Simulation summary

According to r2SCAN, Sc₆Ag₄AlIn (space group I4/mmm, no. 139) (at the lattice parameters of Sc₆Cu₄AlIn) has an average nearest-neighbor distance of 2.853 Å and a mean bond length between the Ag site and its 8 nearest neighbours of 2.859 Å. According to PBEsol, Y2ZnIn3 (space group Cm) (on the lattice of Ca2ZnIn3) has an average nearest-neighbor distance of 2.873 Å and an average distance from the Y site to the atoms in its nearest-neighbour shell of 3.484 Å. At the r2SCAN level, CuAsN2 (space group I-42d) (on the lattice of CuPN2) shows an average nearest-neighbor distance of 1.799 Å and a mean bond length between the As site and its 4 nearest neighbours of 1.747 Å. According to r2SCAN, GaAl₄N₂P₃ (space group I4̄m2, no. 119) (-3.6% (001) biaxial strain, out-of-plane dimension fixed) has an average nearest-neighbor distance of 2.065 Å, a shortest Ga nearest-neighbour distance of 2.237 Å and a maximum first-shell Ga–neighbour separation r_max of 2.237 Å. According to r2SCAN, Ga₃PAsSb (space group P3m1, no. 156) (at the lattice parameters of In₃PAsSb) has an average nearest-neighbor distance of 2.613 Å and a mean bond length between the Ga site and its 4 nearest neighbours of 2.684 Å. According to r2SCAN, Sn₅Ge₄Si (space group Imm2, no. 44) ([001]–[100] shear strain: +1.5%) has an average nearest-neighbor distance of 2.611 Å, a shortest Sn nearest-neighbour distance of 2.639 Å and a maximum first-shell Sn–neighbour separation r_max of 2.786 Å. According to PBEsol, Cs₃TaO₂S₂ (space group Imm2, no. 44) (at the lattice parameters of Cs₃VO₂S₂) has an average nearest-neighbor distance of 2.411 Å and a mean bond length between the Ta site and its 2 nearest neighbours of 1.811 Å. At the r2SCAN level, CdZn₂SSe₂ (space group Cm, no. 8) (+3% uniaxial deformation along [100], cell otherwise fixed) shows an average nearest-neighbor distance of 2.444 Å, a shortest Cd nearest-neighbour distance of 2.575 Å and a maximum first-shell Cd–neighbour separation r_max of 2.688 Å. At the r2SCAN level, ZrNb₄ (space group C2/m, no. 12) (at the lattice parameters of TiNb₄) shows an average nearest-neighbor distance of 2.807 Å and a mean bond length between the Zr site and its 14 nearest neighbours of 3.052 Å. At the r2SCAN level, trigonal BaSi₂ (-2.25% (112̄0) biaxial strain, out-of-plane dimension fixed) shows an average nearest-neighbor distance of 2.675 Å, a shortest Si nearest-neighbour distance of 2.387 Å and a maximum first-shell Si–neighbour separation r_max of 2.408 Å. According to PBEsol, FeCo₄Mn (space group P6/mmm, no. 191) (+2.4% uniaxial deformation along [0001], cell otherwise fixed) (remark: doubtful) has an average nearest-neighbor distance of 2.329 Å, a shortest Mn nearest-neighbour distance of 2.479 Å and a maximum first-shell Mn–neighbour separation r_max of 2.587 Å. At the r2SCAN level, Ti2Al (space group Cmcm) (on the lattice of V2Al) shows an average nearest-neighbor distance of 2.598 Å and an average distance from the Ti site to the atoms in its nearest-neighbour shell of 2.730 Å.